Computed values

Compound, Symmetry, Theory, Result
monoclinic Al8Mo3, #12, DFT-r2SCAN, resistivity times mean free path along worst axis 656 ×10⁻¹⁶ Ω m²
rhombohedral Zr4AsP3, #166, DFT-r2SCAN, resistivity times mean free path along worst axis 27.9 ×10⁻¹⁶ Ω m²
Cu2ZnAsS4, I-42m, DFT-r2SCAN, resistivity times mean free path along worst axis 63.2 ×10⁻¹⁶ Ω m²
Ti4CuO2, Cmcm, DFT-r2SCAN, resistivity times mean free path along worst axis 18.6 ×10⁻¹⁶ Ω m²
rhombohedral Au6Mg3Sr2, #167, DFT-r2SCAN, resistivity times mean free path along worst axis 22.5 ×10⁻¹⁶ Ω m²
tetragonal Sn3Pt12Rh, #123, DFT-r2SCAN, resistivity times mean free path along worst axis 33.6 ×10⁻¹⁶ Ω m²; spin polarisation of current 6 %
tetragonal CuIr3Hf4, #139, DFT-r2SCAN, resistivity times mean free path along worst axis 16.7 ×10⁻¹⁶ Ω m²
Mg3Sc4S8, C2/m, DFT-r2SCAN, resistivity times mean free path along worst axis 28.9 ×10⁻¹⁶ Ω m²
PtAs, P-3m1, DFT-r2SCAN, resistivity times mean free path along worst axis 15.6 ×10⁻¹⁶ Ω m²
Ba2Mg, P4/mmm, DFT-r2SCAN, resistivity times mean free path along worst axis 59.9 ×10⁻¹⁶ Ω m²; spin polarisation of current 7 %
tetragonal FePuC2, #129, DFT-r2SCAN, resistivity times mean free path along worst axis 52.5 ×10⁻¹⁶ Ω m²
Hf2CoGa, P21/m, DFT-r2SCAN, resistivity times mean free path along worst axis 29.1 ×10⁻¹⁶ Ω m²
tetragonal Al2In2Sr, #139, DFT-r2SCAN, resistivity times mean free path along worst axis 62.2 ×10⁻¹⁶ Ω m²
tetragonal Pd2SrP2, #139, DFT-r2SCAN, resistivity times mean free path along worst axis 16.7 ×10⁻¹⁶ Ω m²
BaCu2P2, I4/mmm, DFT-r2SCAN, resistivity times mean free path along worst axis 67.8 ×10⁻¹⁶ Ω m²
orthorhombic Rh6La3Ge5, #59, DFT-r2SCAN, resistivity times mean free path along worst axis 39.6 ×10⁻¹⁶ Ω m²
orthorhombic Pt6Ni5Mo, #71, DFT-r2SCAN, resistivity times mean free path along worst axis 21.0 ×10⁻¹⁶ Ω m²; spin polarisation of current 11 %
tetragonal Ru5VTa4, #123, DFT-r2SCAN, resistivity times mean free path along worst axis 15.5 ×10⁻¹⁶ Ω m²
monoclinic Al9Ni3Sc2, #15, DFT-r2SCAN, resistivity times mean free path along worst axis 42.9 ×10⁻¹⁶ Ω m²; spin polarisation of current 29 %
monoclinic Ir2Co, #8, DFT-r2SCAN, resistivity times mean free path along worst axis 10.6 ×10⁻¹⁶ Ω m²; spin polarisation of current -4 %
SrNb3S6, P63/mcm, DFT-r2SCAN, resistivity times mean free path along worst axis 238 ×10⁻¹⁶ Ω m²
CrMnRu2, Amm2, DFT-r2SCAN, resistivity times mean free path along worst axis 30.7 ×10⁻¹⁶ Ω m²
Ti5Fe4Cu, P4/mmm, DFT-r2SCAN, resistivity times mean free path along worst axis 23.6 ×10⁻¹⁶ Ω m²; spin polarisation of current 41 %
tetragonal MoV2O6, #136, r²SCAN+U, resistivity times mean free path along worst axis 41.1 ×10⁻¹⁶ Ω m²; spin polarisation of current 100 %